Calculated properties

We ran DFT (PBEsol) on Cd substituting for Au (site 2 of 2) in MgAu6Ag in P-6m2 (1 in 18) (remark: doubtful) and found that its substitutional energy is -0.11 eV.

We ran optB88-vdW on substitutional Ge on the Al site (site 4 of 4) in ordered Ga0.5Al0.5As0.125Sb0.875 in No. 8 (1 out of 12) (remark: doubtful: it includes the strain energy of another functional's geometry) and found that its substitutional energy is 1.23 eV.

We ran DFT (PBEsol) on substitutional W on the vanadium site (next to 4 Pt and 10 V) in PtV7 in No. 139 (1 out of 28) and found that its substitutional energy is 0.15 eV.

When substitutional Ag on the Cd site in SnCdAsSb in No. 9 (1 out of 8) is calculated with SevenNet-0 (machine-learned potential), the substitutional energy is 0.57 eV.

We ran DFT-LDA on substitutional Zn on the Ga site (site 4 of 5) in AlGa5NP5 in No. 6 (1 out of 10) (remark: doubtful: it includes the strain energy of another functional's geometry) and found that its substitutional energy is 0.90 eV.

When substitutional Pb on the Zr site (6-fold site) in AlZr3C2 MAX phase in No. 194 (1 out of 18) is calculated with r²SCAN-L (remark: doubtful: it includes the strain energy of another functional's geometry), the substitutional energy is 7.55 eV.

When substitutional Rb on the K site (site 2 of 2) in YLaK2O4 in No. 10 (1 out of 8) is calculated with r²SCAN+SOC, the substitutional energy is 0.29 eV.

When substitutional Se on the S site (next to 5 Pb and 1 Sn) in Sn2Pb3S3Te2 in No. 8 (1 out of 9) is calculated with PET-OMat-S (machine-learned potential), the substitutional energy is -0.06 eV.

We ran HSE06 hybrid DFT on substitutional Sn on the Al site (next to 2 As and 2 P) in Al2Ga4P3As3 in No. 6 (1 out of 4) (remark: doubtful: it includes the strain energy of another functional's geometry) and found that its substitutional energy is 2.34 eV.

We ran rSCAN on substitutional Hg on the Al site in AlIn2As3 in No. 8 (1 out of 5) (remark: doubtful: it includes the strain energy of another functional's geometry) and found that its substitutional energy is 2.06 eV.

When Al substituting for Si in Co3Si in P63/mmc (1 in 6) is calculated with PET-OMat-S (machine-learned potential), the substitutional energy is 0.37 eV.

We ran HSE06 hybrid DFT on substitutional Hg on the Tl site in In2TlRbI4 in No. 10 (1 out of 4) (remark: doubtful: it includes the strain energy of another functional's geometry) and found that its substitutional energy is 1.71 eV.

When Sc substituting for Ta in Ta in Im-3m (1 in 32) is calculated with HSE06 hybrid DFT, the substitutional energy is 1.01 eV.

We ran DFT (PBEsol) on Mg substituting for Cd (site 4 of 6) in Cd6HgSe7 in R3m (1 in 18) (remark: doubtful: it relaxed to a cell whose proportions differ from the given one's by over 8%) and found that its substitutional energy is -1.27 eV.

When substitutional Ba on the La site in AlY2LaC in No. 10 (1 out of 6) is calculated with HSE06 hybrid DFT, the substitutional energy is 2.04 eV.

When substitutional vanadium on the Ti site in Nb5Ta2Ti in No. 139 (1 out of 4) is calculated with PET-OMat-S (machine-learned potential), the substitutional energy is 0.11 eV.

We ran optB88-vdW on substitutional Mg on the Zn site in PbZnBa in No. 194 (1 out of 8) (remark: doubtful: it includes the strain energy of another functional's geometry) and found that its substitutional energy is 0.05 eV.

When a substitutional Sn atom in hcp Co in No. 194 (1 out of 36) is calculated with DFT (PBEsol), the substitutional energy is 0.49 eV.

We ran SG4 on substitutional Ti on the Sc site in Cu2ScSi2 in No. 139 (1 out of 5) and found that its substitutional energy is 1.11 eV.

When substitutional Cl on the O site (site 4 of 4) in ZnBa2Si2O7 in No. 15 (1 out of 14) is calculated with HSE06 hybrid DFT, the substitutional energy is 4.95 eV.

We ran r2SCAN meta-GGA on substitutional Ta on the vanadium site (site 2 of 3) in V5S8 in No. 12 (1 out of 10) (remark: doubtful: the cells may be in different spin or electronic states, so their differences needn't come from the stated change) and found that its substitutional energy is -1.04 eV.

We ran HSE06 hybrid DFT on In substituting for Zn in Zr2AuZn in I4/mmm (1 in 8) and found that its substitutional energy is -0.37 eV.

When substitutional Ga on the Al site (next to 3 Ag and 9 Al) in AlAg in No. 166 (1 out of 16) is calculated with DFT-LDA (remark: doubtful: it includes the strain energy of another functional's geometry), the substitutional energy is 0.12 eV.

When substitutional Au on the Cu site (5-fold site) in Cu3MgSr2As4 in No. 21 (1 out of 9) is calculated with r2SCAN meta-GGA, the substitutional energy is 0.29 eV.

We ran rVV10 on Pt substituting for Se (site 2 of 2) in GaSe in P-6m2 (1 in 16) and found that its substitutional energy is 1.37 eV.

We ran r²SCAN+D3(BJ)-ATM on substitutional Sn on the Bi site in BiCu3S4 in No. 31 (1 out of 4) (remark: doubtful: it includes the strain energy of another functional's geometry) and found that its substitutional energy is -1.08 eV.

When substitutional Sn on the Bi site in BiAgFr2I6 in No. 225 (1 out of 4) is calculated with HSE06 hybrid DFT (remark: doubtful), the substitutional energy is 0.40 eV.

When substitutional As on the P site (site 3 of 4) in ordered In0.125Ga0.875P in No. 38 (1 out of 16) is calculated with DFT (PBEsol), the substitutional energy is 0.20 eV.

We ran HSE06 hybrid DFT on substitutional Ge on the Al site (9-fold site) in Al3Pd in No. 62 (1 out of 24) and found that its substitutional energy is 0.65 eV.

When substitutional Br on the Te site in ordered CsNa0.5Li0.5Te in No. 115 (1 out of 8) is calculated with DFT-LDA (remark: doubtful: it includes the strain energy of another functional's geometry), the substitutional energy is 0.11 eV.

When substitutional Nb on the Bi site in tetragonal scheelite VBiO4 (1 out of 4) is calculated with r²SCAN+rVV10, the substitutional energy is -2.38 eV.

When substitutional Br on the At site (2-fold site) in a sheet of LaAt3 (1 out of 24) is calculated with r2SCAN meta-GGA, the substitutional energy is -0.80 eV.